Computed values

compound, space group, theory, remark, top zone-centre optical mode [cm-1]
Ti2WC2, "R3m, no. 160", DFT-PBEsol, without LO-TO splitting, 690